Calculations on a single Bi adatom at an A step (with a square microfacet) of Al(111) with transition-state theory on r2SCAN+rVV10 (remark: this method missed its lab check on barriers; the prefactor is assumed, and may be tenfold off) yield an exchange rate per path for step descent at 25 °C of 32000 s⁻¹, an exchange rate per path for step descent at 100 °C of 1.1e+06 s⁻¹, an exchange rate per path for step descent at 250 °C of 6.2e+07 s⁻¹ and an exchange rate per path for step descent at 400 °C of 5.8e+08 s⁻¹.
With transition-state theory on PBEsol, we obtain for a lone Ru adatom at an A step (square microfacet) of Ru(0001), with Al at every third step-edge site (remark: the same calculation in r2SCAN+rVV10 missed its lab check on barriers; a lower route may have been missed; the added element's arrangement is assumed; the prefactor is assumed, and may be tenfold off) an exchange rate per path for step descent at 25 °C of 4500 s⁻¹, an exchange rate per path for step descent at 100 °C of 270000 s⁻¹, an exchange rate per path for step descent at 250 °C of 2.9e+07 s⁻¹ and an exchange rate per path for step descent at 400 °C of 3.9e+08 s⁻¹.